Calculated properties

When Li5CdAg6Sn4 in Fmm2 (-2% uniaxial strain along [001]) is calculated with PBE, the longest Ag bond length in the first coordination shell is 3.083 Å and the average lateral strain is 0.670 %.